Calculated properties

amorphous phase of GeO<sub>2</sub>, reaction Ge-O + CH3OH → Ge-OCH3 + H-O of one molecule with one Ge-O bond, one 1.76 Å bond taken as typical, in a 116° Ge–O–Ge linkage with 4 O on the attacked Ge and 2 Ge on the leaving-group O, on reaching the transition state
functional: r2SCAN+rVV10
remark: a learned potential made the glass; the highest of 2 saddles; a higher saddle may lie on the way
imaginary wavenumber with the rest of the glass held still: 1077 cm-1
distance from the attacked Ge to the leaving O: 1.98 Å
distance from the attacked Ge to the molecule's O: 1.90 Å
distance from the molecule's O to the transferred H: 1.20 Å
distance from the leaving O to the transferred H: 1.26 Å

tetragonal niobium trialuminide (I4/mmm, no. 139), D0₂₂, shear (001)/[010], all other stress components relaxed
functional: r2SCAN
remark: not checked against measurements; in r2SCAN an instability sets in before the peak
engineering shear strain at the peak stress: 31.5 %

C (Fd-3m), S on C's site next to interstitial H, charge 0, spin 1/2, about Cs symmetry, nucleus: C with 4 C at 1.53 to 1.56 Å, 3.06 Å from the atom with the most spin, mean of 2 alike
functional: HSE06
isotropic ¹³C hyperfine coupling a: 36.6 MHz
axial ¹³C hyperfine coupling b (A∥ = a + 2b): 0.77 MHz
net spin on the atom (in its Voronoi cell): 0.009 electrons
net s spin on the atom (in its PAW sphere): 0.005 electrons
net p spin on the atom (in its PAW sphere): 0.003 electrons

hydroxylated (0001) surface of α-Al<sub>2</sub>O<sub>3</sub> with a bridging OH density of 15.3 nm⁻², surface O atom (bonded to H and 2 Al, and to Zr of the adsorbate; level with the adsorbate-free surface's top heavy atom) beside the adsorbed product of the step O-H* + O-ZrCl3* → (O)2ZrCl2* + HCl (earlier: ZrCl4 binds at O-H and loses Cl as HCl), coverage = 0.73/nm2
functional: r2SCAN on r2SCAN+rVV10 geometries
remark: the product may have lower forms
Bader charge of O (with the core hole, counting its charge): -0.92 e